Computed values

rVV10 gives VWS4 (No. 38) a density of states within about 0.2 eV of the Fermi level of 0.281 states/eV per atom, a spin polarisation near the Fermi level of -60.34 % and a largest spin moment on one atom of 0.773 μB.
HSE predicts that Rh10SnPb (No. 12) (+2% [100] uniaxial strain, lateral dimensions fixed) has a calculated band gap of 0.00 eV.